r²SCAN gives monoclinic alumina (C2/m) (at 300 kelvin) a median free path ℓ of the phonons that carry heat of 39 nm, a median vg of heat-carrying phonons of 4.9 km/s and a median phonon lifetime (heat-carrying modes) of 6.9 ps.

r²SCAN predicts that trigonal Ba3Sc2MoO9 (P-3m1) (at 600 kelvin) has a median free path ℓ of the phonons that carry heat of 9.5 nm, a median vg of heat-carrying phonons of 3.0 km/s and a median phonon lifetime (heat-carrying modes) of 2.9 ps.

r²SCAN gives triclinic AuSc3O6 (P-1) (at 300 kelvin) a median free path ℓ of the phonons that carry heat of 40 nm, a median vg of heat-carrying phonons of 3.4 km/s and a median phonon lifetime (heat-carrying modes) of 11 ps.

r²SCAN predicts that monoclinic Pd7Se2 (P2_1/c) (at 300 kelvin) has a median free path ℓ of the phonons that carry heat of 3.9 nm, a median vg of heat-carrying phonons of 1.5 km/s and a median phonon lifetime (heat-carrying modes) of 2.0 ps.

r²SCAN predicts that cubic MnCr2Se2S2 (F-43m) (at 300 kelvin) has a median free path ℓ of the phonons that carry heat of 160 nm, a median vg of heat-carrying phonons of 2.6 km/s and a median phonon lifetime (heat-carrying modes) of 44 ps.

r²SCAN gives cubic Hg3OCl4 (P2_13) (at 300 kelvin) a median free path ℓ of the phonons that carry heat of 12 nm, a median vg of heat-carrying phonons of 1.1 km/s and a median phonon lifetime (heat-carrying modes) of 12 ps.

r²SCAN gives jadeite (NaAlSi2O6) (at 300 kelvin) a median free path ℓ of the phonons that carry heat of 32 nm, a median vg of heat-carrying phonons of 4.5 km/s and a median phonon lifetime (heat-carrying modes) of 6.0 ps.

r²SCAN predicts that chalcopyrite NaPN2 (at 600 kelvin) has a median free path ℓ of the phonons that carry heat of 24 nm, a median vg of heat-carrying phonons of 4.8 km/s and a median phonon lifetime (heat-carrying modes) of 4.2 ps.

r²SCAN gives hexagonal lanthanum oxysulfide (P6_3/mmc) (at 600 kelvin) a median free path ℓ of the phonons that carry heat of 30 nm, a median vg of heat-carrying phonons of 2.7 km/s and a median phonon lifetime (heat-carrying modes) of 9.9 ps.

r²SCAN gives half-Heusler ScNiSb (F-43m) (at 600 K) a median free path ℓ of the phonons that carry heat of 21 nm, a median vg of heat-carrying phonons of 2.9 km/s and a median phonon lifetime (heat-carrying modes) of 7.7 ps.

r²SCAN predicts that rhombohedral Sr7Hf(BO3)6 (R-3) (at 300 kelvin) has a median free path ℓ of the phonons that carry heat of 12 nm, a median vg of heat-carrying phonons of 2.4 km/s and a median phonon lifetime (heat-carrying modes) of 4.0 ps.

r²SCAN predicts that Hf2ZrNi4Bi2Sb2 (I-42m) (at 300 K) has a median free path ℓ of the phonons that carry heat of 99 nm, a median vg of heat-carrying phonons of 2.3 km/s and a median phonon lifetime (heat-carrying modes) of 37 ps.